Calculated properties

Within r²SCAN, α-arsenic telluride is found to have an EPC constant λ at a p-type doping level of 0.1 holes/atom (r2SCAN) of 0.74, a logarithmic average frequency of the Eliashberg function α²F(ω) from r2SCAN with 0.1 doped holes per atom of 4.7 meV, an anisotropic Tc at a doping of 0.1 holes per atom (r2SCAN) of 2.1 K and a superconducting Tc at 0.1 holes/atom (r2SCAN) of 2.0 K.
Within r²SCAN, HgZn3Se4 (P-43m) is found to have an EPC constant λ at a p-type doping level of 0.1 holes/atom (r2SCAN) of 0.25, a logarithmic average frequency of the Eliashberg function α²F(ω) from r2SCAN with 0.1 doped holes per atom of 8.7 meV, an anisotropic Tc at a doping of 0.1 holes per atom (r2SCAN) of 0.0 K and a superconducting Tc at 0.1 holes/atom (r2SCAN) of 0.0 K.
PdCuSbS3 (#19) was studied in r²SCAN, where its EPC constant λ at a p-type doping level of 0.1 holes/atom (r2SCAN) equals 0.42, its logarithmic average frequency of the Eliashberg function α²F(ω) from r2SCAN with 0.1 doped holes per atom equals 12.1 meV, its anisotropic Tc at a doping of 0.1 holes per atom (r2SCAN) equals 0.7 K and its superconducting Tc at 0.1 holes/atom (r2SCAN) equals 0.6 K.
Within r²SCAN, SnGa4Sb2Se (#121) is found to have an EPC constant λ at a p-type doping level of 0.1 holes/atom (r2SCAN) of 0.66, a logarithmic average frequency of the Eliashberg function α²F(ω) from r2SCAN with 0.1 doped holes per atom of 11.1 meV, an anisotropic Tc at a doping of 0.1 holes per atom (r2SCAN) of 3.4 K and a superconducting Tc at 0.1 holes/atom (r2SCAN) of 3.4 K.
Within r²SCAN, Be2MgAs2 (#164) is found to have an EPC constant λ at a p-type doping level of 0.1 holes/atom (r2SCAN) of 0.37, a logarithmic average frequency of the Eliashberg function α²F(ω) from r2SCAN with 0.1 doped holes per atom of 24.4 meV, an anisotropic Tc at a doping of 0.1 holes per atom (r2SCAN) of 0.6 K and a superconducting Tc at 0.1 holes/atom (r2SCAN) of 0.6 K.
SnAg2SeS2 (#36) was studied in r²SCAN, where its EPC constant λ at a p-type doping level of 0.1 holes/atom (r2SCAN) equals 0.40, its logarithmic average frequency of the Eliashberg function α²F(ω) from r2SCAN with 0.1 doped holes per atom equals 6.3 meV, its anisotropic Tc at a doping of 0.1 holes per atom (r2SCAN) equals 0.3 K and its superconducting Tc at 0.1 holes/atom (r2SCAN) equals 0.2 K.
Within r²SCAN, Ga2SiS (#122) is found to have an EPC constant λ at a p-type doping level of 0.1 holes/atom (r2SCAN) of 1.18, a logarithmic average frequency of the Eliashberg function α²F(ω) from r2SCAN with 0.1 doped holes per atom of 15.2 meV, an anisotropic Tc at a doping of 0.1 holes per atom (r2SCAN) of 16.1 K and a superconducting Tc at 0.1 holes/atom (r2SCAN) of 16.0 K.
pyrite-type GeN2 (#205) was studied in r²SCAN, where its EPC constant λ at a p-type doping level of 0.1 holes/atom (r2SCAN) equals 0.29, its logarithmic average frequency of the Eliashberg function α²F(ω) from r2SCAN with 0.1 doped holes per atom equals 54.2 meV, its anisotropic Tc at a doping of 0.1 holes per atom (r2SCAN) equals 0.2 K and its superconducting Tc at 0.1 holes/atom (r2SCAN) equals 0.2 K.
Within r²SCAN, Ag2HgSnTe3S (Cm) is found to have an EPC constant λ at a p-type doping level of 0.1 holes/atom (r2SCAN) of 0.33, a logarithmic average frequency of the Eliashberg function α²F(ω) from r2SCAN with 0.1 doped holes per atom of 5.3 meV, an anisotropic Tc at a doping of 0.1 holes per atom (r2SCAN) of 0.0 K and a superconducting Tc at 0.1 holes/atom (r2SCAN) of 0.0 K.
Within r²SCAN, AlCdAgTe3 (#8) is found to have an EPC constant λ at a p-type doping level of 0.1 holes/atom (r2SCAN) of 0.20, a logarithmic average frequency of the Eliashberg function α²F(ω) from r2SCAN with 0.1 doped holes per atom of 7.1 meV, an anisotropic Tc at a doping of 0.1 holes per atom (r2SCAN) of 0.0 K and a superconducting Tc at 0.1 holes/atom (r2SCAN) of 0.0 K.
chalcopyrite lithium indium telluride was studied in r²SCAN, where its EPC constant λ at a p-type doping level of 0.1 holes/atom (r2SCAN) equals 0.68, its logarithmic average frequency of the Eliashberg function α²F(ω) from r2SCAN with 0.1 doped holes per atom equals 3.7 meV, its anisotropic Tc at a doping of 0.1 holes per atom (r2SCAN) equals 1.1 K and its superconducting Tc at 0.1 holes/atom (r2SCAN) equals 1.0 K.
Within r²SCAN, TbAg3Te3 (R-3) is found to have an EPC constant λ at a p-type doping level of 0.1 holes/atom (r2SCAN) of 0.25, a logarithmic average frequency of the Eliashberg function α²F(ω) from r2SCAN with 0.1 doped holes per atom of 7.3 meV, an anisotropic Tc at a doping of 0.1 holes per atom (r2SCAN) of 0.0 K and a superconducting Tc at 0.1 holes/atom (r2SCAN) of 0.0 K.
Within r²SCAN, SnAg2Te2Se (#36) is found to have an EPC constant λ at a p-type doping level of 0.1 holes/atom (r2SCAN) of 0.38, a logarithmic average frequency of the Eliashberg function α²F(ω) from r2SCAN with 0.1 doped holes per atom of 4.4 meV, an anisotropic Tc at a doping of 0.1 holes per atom (r2SCAN) of 0.1 K and a superconducting Tc at 0.1 holes/atom (r2SCAN) of 0.1 K.
ZnBaSbF (#129) was studied in r²SCAN, where its EPC constant λ at a p-type doping level of 0.1 holes/atom (r2SCAN) equals 0.77, its logarithmic average frequency of the Eliashberg function α²F(ω) from r2SCAN with 0.1 doped holes per atom equals 6.2 meV, its anisotropic Tc at a doping of 0.1 holes per atom (r2SCAN) equals 3.4 K and its superconducting Tc at 0.1 holes/atom (r2SCAN) equals 2.9 K.
Within r²SCAN, AgCuZrTe3 (C2/m) is found to have an EPC constant λ at a p-type doping level of 0.1 holes/atom (r2SCAN) of 0.30, a logarithmic average frequency of the Eliashberg function α²F(ω) from r2SCAN with 0.1 doped holes per atom of 8.7 meV, an anisotropic Tc at a doping of 0.1 holes per atom (r2SCAN) of 0.0 K and a superconducting Tc at 0.1 holes/atom (r2SCAN) of 0.0 K.
Within r²SCAN, CuSiPS (#160) is found to have an EPC constant λ at a p-type doping level of 0.1 holes/atom (r2SCAN) of 0.14, a logarithmic average frequency of the Eliashberg function α²F(ω) from r2SCAN with 0.1 doped holes per atom of 17.5 meV, an anisotropic Tc at a doping of 0.1 holes per atom (r2SCAN) of 0.0 K and a superconducting Tc at 0.1 holes/atom (r2SCAN) of 0.0 K.
Within r²SCAN, Hg4ZnSe5 (R3m) is found to have an EPC constant λ at a p-type doping level of 0.1 holes/atom (r2SCAN) of 0.27, a logarithmic average frequency of the Eliashberg function α²F(ω) from r2SCAN with 0.1 doped holes per atom of 4.4 meV, an anisotropic Tc at a doping of 0.1 holes per atom (r2SCAN) of 0.0 K and a superconducting Tc at 0.1 holes/atom (r2SCAN) of 0.0 K.
stannite Cu2CdSnS4 (I-42m) was studied in r²SCAN, where its EPC constant λ at a p-type doping level of 0.1 holes/atom (r2SCAN) equals 0.18, its logarithmic average frequency of the Eliashberg function α²F(ω) from r2SCAN with 0.1 doped holes per atom equals 13.3 meV, its anisotropic Tc at a doping of 0.1 holes per atom (r2SCAN) equals 0.0 K and its superconducting Tc at 0.1 holes/atom (r2SCAN) equals 0.0 K.
MgBeTe2 (I-42d) was studied in r²SCAN, where its EPC constant λ at a p-type doping level of 0.1 holes/atom (r2SCAN) equals 0.64, its logarithmic average frequency of the Eliashberg function α²F(ω) from r2SCAN with 0.1 doped holes per atom equals 11.8 meV, its anisotropic Tc at a doping of 0.1 holes per atom (r2SCAN) equals 2.9 K and its superconducting Tc at 0.1 holes/atom (r2SCAN) equals 2.9 K.
Within r²SCAN, Ga2AlN3 (Imm2) is found to have an EPC constant λ at a p-type doping level of 0.1 holes/atom (r2SCAN) of 0.24, a logarithmic average frequency of the Eliashberg function α²F(ω) from r2SCAN with 0.1 doped holes per atom of 37.7 meV, an anisotropic Tc at a doping of 0.1 holes per atom (r2SCAN) of 0.0 K and a superconducting Tc at 0.1 holes/atom (r2SCAN) of 0.0 K.
Within r²SCAN, Ag2MgSnTe4 (I-4) is found to have an EPC constant λ at a p-type doping level of 0.1 holes/atom (r2SCAN) of 0.46, a logarithmic average frequency of the Eliashberg function α²F(ω) from r2SCAN with 0.1 doped holes per atom of 4.2 meV, an anisotropic Tc at a doping of 0.1 holes per atom (r2SCAN) of 0.4 K and a superconducting Tc at 0.1 holes/atom (r2SCAN) of 0.3 K.
ordered Mg0.2Hg0.8Te (#119) was studied in r²SCAN, where its EPC constant λ at a p-type doping level of 0.1 holes/atom (r2SCAN) equals 0.27, its logarithmic average frequency of the Eliashberg function α²F(ω) from r2SCAN with 0.1 doped holes per atom equals 4.8 meV, its anisotropic Tc at a doping of 0.1 holes per atom (r2SCAN) equals 0.0 K and its superconducting Tc at 0.1 holes/atom (r2SCAN) equals 0.0 K.
Hg4BeSe5 (I-4) was studied in r²SCAN, where its EPC constant λ at a p-type doping level of 0.1 holes/atom (r2SCAN) equals 0.34, its logarithmic average frequency of the Eliashberg function α²F(ω) from r2SCAN with 0.1 doped holes per atom equals 7.1 meV, its anisotropic Tc at a doping of 0.1 holes per atom (r2SCAN) equals 0.0 K and its superconducting Tc at 0.1 holes/atom (r2SCAN) equals 0.0 K.